| formula | space group | theory | result |
|---|---|---|---|
| EuGa2As2 | No. 10 | PBE+U | maximum site-projected spin moment 6.740 μB |
| SnSi4C5 | R3m | r2SCAN | atomic volume 11.4 Å^3/atom |